First-principles data

With HSE06+D3(BJ), we obtain for ordered NbS1.25Se0.75 (space group #156) a formation energy from the elements of -1.14 eV per atom.
With DFT-r2SCAN, we obtain for ordered Mg0.75Hg0.25S (space group #215) a formation energy from the elements of -1.30 eV per atom.
Calculations on RbKSb2F8 (space group C2) with r2SCAN+D3(BJ) (remark: doubtful: it includes the strain energy of another functional's geometry) yield a formation energy from the elements of -2.73 eV per atom.
With MACE-MPA-0 (machine-learned potential), we obtain for Pt4P3N5 (space group #146) a formation energy from the elements of 0.08 eV per atom.